When a Cl atom (bonded to W) of intact adsorbed WCl5 on adsorbate-free cubic-phase TaN(100) with structural distortion (coverage = 0.65/nm2) is calculated with RPBE ΔSCF on r2SCAN+rVV10 geometries (remark: its lab check passed, but had no case like this; the thin slab distorts; the surface is metastable, as it has a lower form; the slab is probably too thin, so it may be 0.4 eV off), the Cl 2p3/2 core-level binding energy relative to EF (calibrated against one experimental peak) is 197.75 eV.
When a Cl atom (bonded to 2 Hf of the surface) of reacted SiCl4 (split into Cl3Si (on Hf and O) and Cl (on Hf)) on clean monoclinic HfO₂(001) surface (coverage = 0.95/nm2) is calculated with r2SCAN ΔSCF on r2SCAN+rVV10 geometries (remark: its lab check passed, but had no case like this; the surface is metastable, as it has a lower form; includes a rearrangement of the slab; other products may be lower), the EB(Cl 2p3/2) (adsorbate-free surface E_vac = 0, calibrated to one experimental line) is 204.72 eV.
When a Cl atom (in Cl4Ta; bonded to Ta; Cl-Ta 2.33 Å; one of 2 alike) of reacted TaCl5 (split into Cl4Ta (on O and Zn) and Cl (on Zn)) on (0001) face of wurtzite-structure ZnO after hydroxylation, carrying 5.6 OH bridges per nm² (coverage = 0.92/nm2) is calculated with HSE06 ΔSCF on r2SCAN+rVV10 geometries (remark: its lab check passed, but had no case like this; the slab has an unscreened polarization field; the slab's own field lowers the top's lines by roughly 0.2 eV against the substrate's; other products may be lower), the EB(Cl 2p3/2) (adsorbate-free surface E_vac = 0, calibrated to one experimental line) is 201.90 eV.